## (111)-oriented TiN with one NH on every N site of the next growth layer
RPBE ΔSCF on r2SCAN+rVV10 geometries results
remark: its lab check passed, but had no case like this; an idealized termination; its calibration, in a metal, may not carry over
bulk Ti 2p3/2 core-level BE (interior component, zero at the Fermi level, one-line calibration to experiment): 454.75 eV

## clean (001) face of TiSi2 in the C54 structure, surface Ti atom (bonded to 7 Si, and to Cl of the adsorbate; 0.1 Å above the adsorbate-free surface's top heavy atom) beside reacted AlMe2Cl (inserted into a surface bond), coverage 0.64 per nm²
RPBE ΔSCF on r2SCAN+rVV10 geometries results
remark: its lab check passed, but had no case like this; the thin slab distorts; the surface is metastable, as it has a lower form; its calibration, in a metal, may not carry over; other products may be lower
EB(Ti 2p3/2) (EF = 0, calibrated to one experimental line): 454.03 eV